- ordered Si0.75Ge0.25C (space group P-43m): PET-OMAD-S+D3(BJ) (machine-learned potential) energy relative to the composition-weighted average of SiC and GeC in their F-43m forms 10.96 meV/atom